Simulation summary

At the LAK ΔSCF on r2SCAN geometries level, a metal with a share of the trapped electrons at interstitial H (charge -1; with two electrons trapped on metals) in a-Ga-Zn-O (cation ratio Ga:Zn = 5:1) (remark: not checked against measurements; a learned potential made the glass; some sites may ionize in a larger cell; some sites include a lasting rearrangement of the glass; most sites are probably less stable than at charge +1) shows a Ga 2p XPS BE shift variability between sites where the probed atom is Ga (1 SD, n = 12) of 0.33 eV. According to LAK ΔSCF on r2SCAN geometries, the nearest metal to an H on metal at an O vacancy holding one H (charge -1; with two electrons trapped on metals) in amorphous InGaZnO_x (In/Ga/Zn molar ratio 4/2/3) (remark: not checked against measurements; a learned potential made the glass; some sites may ionize in a larger cell; some sites include a lasting rearrangement of the glass; most sites are probably less stable than at charge +1) has a Ga 2p XPS BE shift variability between sites where the probed atom is Ga (1 SD, n = 5) of 0.12 eV. According to LAK ΔSCF on r2SCAN geometries, the metal atom (of those within 4 Å) whose 1s level changes most at interstitial H (charge +1) in a-In-Ga-O (cation ratio In:Ga = 1:2) (remark: not checked against measurements; a learned potential made the glass; some sites include a lasting rearrangement of the glass) has a Ga 2p XPS BE shift variability between sites where the probed atom is Ga (1 SD, n = 7) of 0.23 eV. According to LAK ΔSCF on r2SCAN geometries, the nearest metal to an H on metal at an O vacancy holding one H (charge +1) in amorphous In-Ga-Zn oxide (In:Ga:Zn = 5:1:6) (remark: not checked against measurements; a learned potential made the glass) has a Ga 2p XPS BE shift variability between sites where the probed atom is Ga (1 SD, n = 4) of 0.19 eV and an In 3d XPS BE shift variability between sites where the probed atom is In (1 SD, n = 4) of 0.11 eV. According to HSE06 ΔSCF on r2SCAN geometries, a metal with a share of the trapped electrons at an O vacancy holding one H (charge -1; with two electrons trapped on metals) in low-density a-InGaZnO4 model with ρ = 4.75 g·cm⁻³ (remark: not checked against measurements; a learned potential made the glass; some sites may ionize in a larger cell; some sites aren't minima in HSE06; most sites are probably less stable than at charge +1) has a Ga 2p XPS BE shift variability between sites where the probed atom is Ga (1 SD, n = 5) of 0.45 eV. According to r2SCAN ΔSCF, the metal atom (of those within 4 Å) whose 1s level changes most at interstitial H (charge +1) in a-In-Ga-O (cation ratio In:Ga = 1:1) (remark: not checked against measurements; a learned potential made the glass; some sites include a lasting rearrangement of the glass) has a Ga 2p XPS BE shift variability between sites where the probed atom is Ga (1 SD, n = 6) of 0.29 eV and an In 3d XPS BE shift variability between sites where the probed atom is In (1 SD, n = 10) of 0.23 eV. According to LAK ΔSCF on r2SCAN geometries, the nearest metal to an H on metal at interstitial H (charge -1) in a-Ga-Zn-O (cation ratio Ga:Zn = 2:1) (remark: not checked against measurements; a learned potential made the glass; most sites include a lasting rearrangement of the glass; most sites probably have a lower form) has a Ga 2p XPS BE shift variability between sites where the probed atom is Ga (1 SD, n = 4) of 0.31 eV. At the LAK ΔSCF on r2SCAN geometries level, the metal atom (of those within 4 Å) whose 1s level changes most at interstitial H (charge +1) in amorphous InGaZnO_x (In/Ga/Zn molar ratio 3/2/1) (remark: not checked against measurements; a learned potential made the glass) shows a Ga 2p XPS BE shift variability between sites where the probed atom is Ga (1 SD, n = 4) of 0.34 eV. At the LAK ΔSCF on r2SCAN geometries level, the metal atom (of those within 4 Å) whose 1s level changes most at an O vacancy (charge +2) in amorphous InGaZnO_x (In/Ga/Zn molar ratio 1/3/2) (remark: not checked against measurements; a learned potential made the glass; some sites include a lasting rearrangement of the glass) shows a Ga 2p XPS BE shift variability between sites where the probed atom is Ga (1 SD, n = 7) of 0.16 eV. According to HSE06 ΔSCF on r2SCAN geometries, the metal atom (of those within 4 Å) whose 1s level changes most at interstitial H (charge +1) in amorphous InGaZnO_x (In/Ga/Zn molar ratio 1/1/2) (remark: not checked against measurements; a learned potential made the glass) has a Ga 2p XPS BE shift variability between sites where the probed atom is Ga (1 SD, n = 7) of 0.17 eV. According to r2SCAN ΔSCF, the nearest metal to an H on metal at an O vacancy holding one H (charge -1; with two electrons trapped on metals) in amorphous Ga2O3 (remark: not checked against measurements; a learned potential made the glass; some sites include a lasting rearrangement of the glass; most sites are probably less stable than at charge +1) has a Ga 2p XPS BE shift variability between sites where the probed atom is Ga (1 SD, n = 10) of 0.28 eV. At the r2SCAN ΔSCF level, the nearest metal to an H on metal at an O vacancy holding one H (charge +1) in a-Ga-Zn-O (cation ratio Ga:Zn = 1:2) (remark: not checked against measurements; a learned potential made the glass; some sites include a lasting rearrangement of the glass) shows a Ga 2p XPS BE shift variability between sites where the probed atom is Ga (1 SD, n = 4) of 0.14 eV. At the LAK ΔSCF on r2SCAN geometries level, the nearest metal to an H on metal at an O vacancy holding one H (charge +1) in amorphous In-Ga-Zn oxide (In:Ga:Zn = 1:2:1) (remark: not checked against measurements; a learned potential made the glass; some sites include a lasting rearrangement of the glass) shows a Ga 2p XPS BE shift variability between sites where the probed atom is Ga (1 SD, n = 8) of 0.16 eV. At the LAK ΔSCF on r2SCAN geometries level, a metal with a share of the trapped electrons at interstitial H (charge -1; with two electrons trapped on metals) in amorphous InGaZnO_x (In/Ga/Zn molar ratio 2/2/1) (remark: not checked against measurements; a learned potential made the glass; some sites may ionize in a larger cell; some sites aren't minima in HSE06; some sites include a lasting rearrangement of the glass; most sites are probably less stable than at charge +1) shows a Ga 2p XPS BE shift variability between sites where the probed atom is Ga (1 SD, n = 10) of 0.13 eV, an In 3d XPS BE shift variability between sites where the probed atom is In (1 SD, n = 39) of 0.25 eV and a Zn 2p XPS BE shift variability between sites where the probed atom is Zn (1 SD, n = 6) of 0.07 eV. At the LAK ΔSCF on r2SCAN geometries level, the nearest metal to an H on metal at an O vacancy holding two H (charge +2) in amorphous InGaZnO_x (In/Ga/Zn molar ratio 1/3/6) (remark: not checked against measurements; a learned potential made the glass; some sites aren't minima in HSE06; some sites include a lasting rearrangement of the glass) shows a Ga 2p XPS BE shift variability between sites where the probed atom is Ga (1 SD, n = 4) of 0.21 eV. According to r2SCAN ΔSCF, the nearest metal to an H on metal at interstitial H (charge -1) in amorphous InGaZnO_x (In/Ga/Zn molar ratio 2/3/1) (remark: not checked against measurements; a learned potential made the glass; most sites include a lasting rearrangement of the glass; most sites probably have a lower form) has a Ga 2p XPS BE shift variability between sites where the probed atom is Ga (1 SD, n = 4) of 0.13 eV. According to r2SCAN ΔSCF, a metal with a share of the trapped electrons at interstitial H (charge -1; with two electrons trapped on metals) in amorphous In-Ga oxide (In:Ga = 1:5) (remark: not checked against measurements; a learned potential made the glass; some sites include a lasting rearrangement of the glass; most sites are probably less stable than at charge +1) has a Ga 2p XPS BE shift variability between sites where the probed atom is Ga (1 SD, n = 5) of 0.15 eV and an In 3d XPS BE shift variability between sites where the probed atom is In (1 SD, n = 8) of 0.17 eV. At the r2SCAN ΔSCF level, the metal atom (of those within 4 Å) whose 1s level changes most at interstitial H (charge +1) in amorphous Ga-Zn oxide (Ga:Zn = 1:1) (remark: not checked against measurements; a learned potential made the glass; some sites include a lasting rearrangement of the glass) shows a Ga 2p XPS BE shift variability between sites where the probed atom is Ga (1 SD, n = 5) of 0.26 eV.